Computed values

We ran GGA-PBEsol on CaNiAs in P6<sub>3</sub>/mmc (wavelength: 633, thickness: 10) and found that its smallest principal value of ħω_p is 1.91 eV, its ω<sub>p</sub>,mid/ω<sub>p</sub>,max (principal values) is 1, its spectral width of the transparent region above the lowest plasmon frequency is 0.00 eV, its reflectance (633 nm) is 43 %, its LSPR quality factor −ε′/ε″ (λ = 633 nm) is 0.00 and its CIELAB L* is 73. When YPd<sub>2</sub>Al in Fm-3m (wavelength: 633, thickness: 10) is calculated with GGA-PBEsol, the smallest principal value of ħω_p is 5.69 eV, the reflectance (633 nm) is 64 %, the LSPR quality factor −ε′/ε″ (λ = 633 nm) is 1.20, the CIELAB L* is 70, the colour coordinate a* is 18 and the b* component in CIE L*a*b* color space is 25. When Li<sub>3</sub>BaCd<sub>2</sub> in P6/mmm (wavelength: 555, thickness: 10) is calculated with GGA-PBEsol, the smallest principal value of ħω_p is 3.78 eV, the ω<sub>p</sub>,mid/ω<sub>p</sub>,max (principal values) is 0.79, the spectral width of the transparent region above the lowest plasmon frequency is 0.00 eV, the reflectance (555 nm) is 69 %, the LSPR quality factor −ε′/ε″ (λ = 555 nm) is 0.99 and the CIELAB L* is 87. When MoRh<sub>2</sub>Al<sub>2</sub>Ge<sub>3</sub> in P-1 (wavelength: 633, thickness: 10) is calculated with r²SCAN, the smallest principal value of ħω_p is 1.36 eV, the reflectance (633 nm) is 44 %, the LSPR quality factor −ε′/ε″ (λ = 633 nm) is 0.00, the CIELAB L* is 72, the colour coordinate a* is 0.00 and the b* component in CIE L*a*b* color space is -1. We ran r²SCAN on Ag2Nb3TeS6 in Amm2 and found that its smallest principal value of ħω_p is 1.75 eV, its solar absorptance α<sub>s</sub> (flat surface) is 64 %, its LSPR quality factor −ε′/ε″ (λ = 633 nm) is 0.00, its reflectance (633 nm) is 38 %, its visible light transmission (VLT) at 10 nm film thickness is 37 % and its difference in %R between polarizations (λ = 633 nm) is 11 points. We ran r²SCAN on Mg2PdIn2 in P4mm (wavelength: 633, thickness: 10) and found that its smallest principal value of ħω_p is 5.39 eV, its ω<sub>p</sub>,mid/ω<sub>p</sub>,max (principal values) is 1, its reflectance (633 nm) is 84 %, its LSPR quality factor −ε′/ε″ (λ = 633 nm) is 1.71, its CIELAB L* is 93 and its colour coordinate a* is 0.00. When NaTa<sub>2</sub>O<sub>5</sub> in Cmmm is calculated with r²SCAN+rVV10, the smallest principal value of ħω_p is 2.82 eV, the solar absorptance α<sub>s</sub> (flat surface) is 56 %, the LSPR quality factor −ε′/ε″ (λ = 633 nm) is 0.00 and the reflectance (633 nm) is 38 %. We ran r²SCAN on SrPt<sub>2</sub>Ge<sub>2</sub> in I4/mmm (wavelength: 633, thickness: 10) and found that its smallest principal value of ħω_p is 5.13 eV, its ω<sub>p</sub>,mid/ω<sub>p</sub>,max (principal values) is 1, its reflectance (633 nm) is 46 %, its LSPR quality factor −ε′/ε″ (λ = 633 nm) is 0.19, its CIELAB L* is 73 and its colour coordinate a* is 0.00. When SrPd<sub>2</sub>Si<sub>2</sub> in P4/nmm (wavelength: 633, thickness: 10) is calculated with GGA-PBEsol, the smallest principal value of ħω_p is 3.49 eV, the ω<sub>p</sub>,mid/ω<sub>p</sub>,max (principal values) is 1, the reflectance (633 nm) is 71 %, the LSPR quality factor −ε′/ε″ (λ = 633 nm) is 1.20, the CIELAB L* is 83 and the colour coordinate a* is 1. We ran r²SCAN on TlMgTa<sub>2</sub>O<sub>6</sub> in R3 (wavelength: 633, thickness: 200) and found that its smallest principal value of ħω_p is 1.45 eV, its ω<sub>p</sub>,mid/ω<sub>p</sub>,max (principal values) is 0.86, its reflectance (633 nm) is 8 %, its LSPR quality factor −ε′/ε″ (λ = 633 nm) is 0.00, its CIELAB L* is 37 and its colour coordinate a* is 0.00. We ran GGA-PBEsol on LiMoO<sub>3</sub> in Pnma (wavelength: 633, thickness: 10) and found that its smallest principal value of ħω_p is 4.64 eV, its ω<sub>p</sub>,mid/ω<sub>p</sub>,max (principal values) is 0.93, its spectral width of the transparent region above the lowest plasmon frequency is 1.18 eV, its reflectance (633 nm) is 20 %, its LSPR quality factor −ε′/ε″ (λ = 633 nm) is 0.03 and its CIELAB L* is 30. We ran r²SCAN on Ag<sub>28</sub>O<sub>9</sub> in P-42m (wavelength: 555, thickness: 200) and found that its smallest principal value of ħω_p is 0.21 eV, its ω<sub>p</sub>,mid/ω<sub>p</sub>,max (principal values) is 1, its reflectance (555 nm) is 25 %, its LSPR quality factor −ε′/ε″ (λ = 555 nm) is 0.00, its CIELAB L* is 57 and its colour coordinate a* is 12. When CaSiB<sub>5</sub> in P4mm is calculated with r²SCAN, the smallest principal value of ħω_p is 3.53 eV, the solar absorptance α<sub>s</sub> (flat surface) is 55 %, the LSPR quality factor −ε′/ε″ (λ = 800 nm) is 1.53, the reflectance (800 nm) is 34 %, the visible light transmission (VLT) at 10 nm film thickness is 73 % and the difference in %R between polarizations (λ = 800 nm) is 85 points. We ran GGA-PBEsol on Y<sub>4</sub>NiCu<sub>3</sub>Si<sub>4</sub> in P-6m2 (wavelength: 633, thickness: 10) and found that its smallest principal value of ħω_p is 1.68 eV, its ω<sub>p</sub>,mid/ω<sub>p</sub>,max (principal values) is 1, its reflectance (633 nm) is 56 %, its LSPR quality factor −ε′/ε″ (λ = 633 nm) is 0.51, its CIELAB L* is 73 and its colour coordinate a* is 8. When LiPdGaGe in Pbam (wavelength: 800, thickness: 10) is calculated with r²SCAN, the smallest principal value of ħω_p is 2.73 eV, the ω<sub>p</sub>,mid/ω<sub>p</sub>,max (principal values) is 0.91, the CIELAB L* is 85, the colour coordinate a* is 0.00, the b* component in CIE L*a*b* color space is 4 and the C* value in CIELAB colour space is 4. When MgPdP in P-62m is calculated with r²SCAN, the smallest principal value of ħω_p is 3.27 eV, the solar absorptance α<sub>s</sub> (flat surface) is 49 %, the LSPR quality factor −ε′/ε″ (λ = 532 nm) is 0.00, the reflectance (532 nm) is 33 %, the visible light transmission (VLT) at 10 nm film thickness is 51 % and the difference in %R between polarizations (λ = 532 nm) is 12 points. We ran GGA-PBEsol on Ca2MgTl3 in P-3m1 (wavelength: 555, thickness: 10) and found that its smallest principal value of ħω_p is 6.50 eV, its ω<sub>p</sub>,mid/ω<sub>p</sub>,max (principal values) is 0.95, its reflectance (555 nm) is 64 %, its LSPR quality factor −ε′/ε″ (λ = 555 nm) is 0.94, its CIELAB L* is 84 and its colour coordinate a* is 5. We ran GGA-PBEsol on SrTl<sub>3</sub> in Fm-3m (wavelength: 532, thickness: 10) and found that its smallest principal value of ħω_p is 5.99 eV, its ω<sub>p</sub>,mid/ω<sub>p</sub>,max (principal values) is 1, its reflectance (532 nm) is 74 %, its LSPR quality factor −ε′/ε″ (λ = 532 nm) is 1.04, its CIELAB L* is 89 and its colour coordinate a* is -1. We ran GGA-PBEsol on Y<sub>2</sub>Al in Pnma (wavelength: 633, thickness: 10) and found that its smallest principal value of ħω_p is 2.09 eV, its reflectance (633 nm) is 54 %, its LSPR quality factor −ε′/ε″ (λ = 633 nm) is 0.06, its CIELAB L* is 78, its colour coordinate a* is 2 and its b* component in CIE L*a*b* color space is 2. When LiCuSb in R-3m is calculated with r²SCAN, the smallest principal value of ħω_p is 4.40 eV, the solar absorptance α<sub>s</sub> (flat surface) is 39 %, the LSPR quality factor −ε′/ε″ (λ = 555 nm) is 0.72, the reflectance (555 nm) is 45 %, the visible light transmission (VLT) at 10 nm film thickness is 71 % and the difference in %R between polarizations (λ = 555 nm) is 28 points. When SrHg<sub>6</sub>Te in Cmcm (wavelength: 633, thickness: 10) is calculated with r²SCAN+rVV10, the smallest principal value of ħω_p is 0.74 eV, the reflectance (633 nm) is 47 %, the LSPR quality factor −ε′/ε″ (λ = 633 nm) is 0.00, the CIELAB L* is 78, the colour coordinate a* is -3 and the b* component in CIE L*a*b* color space is -6. We ran GGA-PBEsol on BaAl6Ge2 in P4/mmm (wavelength: 532, thickness: 10) and found that its smallest principal value of ħω_p is 4.43 eV, its reflectance (532 nm) is 69 %, its LSPR quality factor −ε′/ε″ (λ = 532 nm) is 0.34, its CIELAB L* is 86, its colour coordinate a* is -1 and its b* component in CIE L*a*b* color space is -4. When BaPtSb in P-6m2 is calculated with r²SCAN+rVV10, the smallest principal value of ħω_p is 1.66 eV, the solar absorptance α<sub>s</sub> (flat surface) is 51 %, the LSPR quality factor −ε′/ε″ (λ = 1064 nm) is 0.00, the reflectance (1064 nm) is 45 %, the visible light transmission (VLT) at 10 nm film thickness is 55 % and the difference in %R between polarizations (λ = 1064 nm) is 29 points. We ran r²SCAN on Lu4S5 in I4/m and found that its smallest principal value of ħω_p is 3.87 eV, its solar absorptance α<sub>s</sub> (flat surface) is 52 % and its visible light transmission (VLT) at 200 nm film thickness is 12 %. When double perovskite Ba<sub>2</sub>MgReO<sub>6</sub> is calculated with r²SCAN, the smallest principal value of ħω_p is 1.44 eV, the solar absorptance α<sub>s</sub> (flat surface) is 81 %, the visible light transmission (VLT) at 200 nm film thickness is 64 %, the reflectance (633 nm) is 13 %, the LSPR quality factor −ε′/ε″ (λ = 633 nm) is 0.00 and the difference in %R between polarizations (λ = 633 nm) is 0 points. We ran r²SCAN+rVV10 on BaNbS<sub>3</sub> in P6<sub>3</sub>/mmc and found that its smallest principal value of ħω_p is 1.31 eV, its solar absorptance α<sub>s</sub> (flat surface) is 69 %, its LSPR quality factor −ε′/ε″ (λ = 633 nm) is 0.00 and its reflectance (633 nm) is 33 %. We ran r²SCAN on Na<sub>2</sub>AuIn in F-43m and found that its smallest principal value of ħω_p is 6.03 eV, its solar absorptance α<sub>s</sub> (flat surface) is 31 %, its LSPR quality factor −ε′/ε″ (λ = 633 nm) is 1.94, its reflectance (633 nm) is 77 % and its visible light transmission (VLT) at 10 nm film thickness is 61 %. When ReCuAl in P4/nmm (wavelength: 633, thickness: 10) is calculated with r²SCAN+rVV10, the smallest principal value of ħω_p is 1.67 eV, the reflectance (633 nm) is 40 %, the LSPR quality factor −ε′/ε″ (λ = 633 nm) is 0.00, the CIELAB L* is 73, the colour coordinate a* is -2 and the b* component in CIE L*a*b* color space is -8. We ran r²SCAN on SrAgCl in P4/nmm and found that its smallest principal value of ħω_p is 0.60 eV, its solar absorptance α<sub>s</sub> (flat surface) is 44 %, its LSPR quality factor −ε′/ε″ (λ = 633 nm) is 0.13, its reflectance (633 nm) is 52 % and its visible light transmission (VLT) at 10 nm film thickness is 74 %. We ran r²SCAN+rVV10 on NiTe in F-43m and found that its smallest principal value of ħω_p is 6.71 eV, its solar absorptance α<sub>s</sub> (flat surface) is 26 %, its LSPR quality factor −ε′/ε″ (λ = 633 nm) is 0.97, its reflectance (633 nm) is 65 %, its visible light transmission (VLT) at 10 nm film thickness is 50 % and its difference in %R between polarizations (λ = 633 nm) is 0 points. When Pd<sub>4</sub>HgIn<sub>3</sub> in P4/mmm (wavelength: 800, thickness: 10) is calculated with GGA-PBEsol, the smallest principal value of ħω_p is 6.33 eV, the reflectance (800 nm) is 88 %, the LSPR quality factor −ε′/ε″ (λ = 800 nm) is 3.64, the CIELAB L* is 71, the colour coordinate a* is 7 and the b* component in CIE L*a*b* color space is 0.00. When YSn<sub>3</sub>Sb<sub>4</sub> in Pm-3m (wavelength: 532, thickness: 10) is calculated with GGA-PBE, the smallest principal value of ħω_p is 5.40 eV, the reflectance (532 nm) is 72 %, the LSPR quality factor −ε′/ε″ (λ = 532 nm) is 1.03, the CIELAB L* is 88, the colour coordinate a* is -2 and the b* component in CIE L*a*b* color space is 6.